Calculated properties

At the derived from AMSET without the carriers' screening of phonons (r²SCAN's bands fitted to HSE06's, with spin-orbit coupling), and from the phonons' Boltzmann equation (r²SCAN) level, tetragonal ordered Mg₀.₅Hg₀.₅SiAs₂ (space group I-4) shows a dimensionless figure of merit at 300 K, optimised over hole concentration, using the computed phonon thermal conductivity of 0.10.
According to DFT-PBEsol, monoclinic IrFeSb₅Te (space group C2/m) has a compression modulus of 101 GPa.
According to DFT (r2SCAN), Nb₂CAs MAX phase has a ΔEf of -0.8 eV/atom.
At the a learned potential, quasi-harmonic to first order, on a structure that the potential relaxed and DFT didn't level, cubic Al₆Ga₆Nd₄Na (space group Im-3m) shows an average linear thermal expansion coefficient at 300 K (machine-learning potential) of 15.8 ppm/°C, a linear thermal expansivity α averaged over 300–1000 K with a machine-learned force field of 16.4 ppm/°C, an average Grüneisen parameter at 300 K from a machine-learning potential of 1.60, a thermal pressure coefficient at 300 K from a machine-learning potential of 3.05 MPa/K, a linear thermal expansion coefficient along the a axis at 300 K from a machine-learning potential of 15.8 ppm/°C and an αb (300 K, MLIP) of 15.8 ppm/°C.
At the Boltzmann equation in PET-MAD, on a structure that the potential relaxed and DFT didn't level, rhombohedral Hg₃TeO₆ (space group R-3) (temperature: 300) shows a κC/(κP + κC) at 300 K (phonon BTE, ML potential) of 10.68 %, a Γ_4ph/Γ_total of heat-carrying modes (300 K, BTE, ML potential) of 15.0 %, a cutoff MFP giving half of the total lattice thermal conductivity at 300 K by the BTE with a machine-learned force field of 26.9 nm, a lattice thermal conductivity along the a axis at 300 K from the Boltzmann transport equation with a machine learning interatomic potential of 1.93 W/m·K, a lattice thermal conductivity κb at 300 K from BTE calculations with an ML potential of 1.93 W/m·K and a lattice thermal conductivity along the c axis at 300 K (BTE, MLIP) of 0.98 W/m·K.
According to DFT-PBEsol, monoclinic SnSr₄Te₅ (space group C2/m) (carriers: holes, per-atom: 0.1) has a Tc at a hole doping level of 0.1 per atom of 12.2 K, a superconducting critical temperature Tc at a hole doping of 0.1 per atom (anisotropic theory) of 12.0 K, a λ at 0.1 holes/atom of 2.08 and a logarithmic average phonon frequency ω_log at 0.1 holes per atom of 6.2 meV.
According to DFT (r2SCAN), orthorhombic Cu₃AsS₂ (space group Imm2) has a density of 5.39 g/cm^3, an energy relative to the most stable decomposition products of 108 meV atom⁻¹, an E_coh per atom of 3.53 eV/atom and a density of states at the Fermi energy of 0.64 per eV per atom.
At the r²SCAN+U level, orthorhombic SnMnBiO₅ (space group Pbam) shows a ΔEf of -1.8 eV/atom.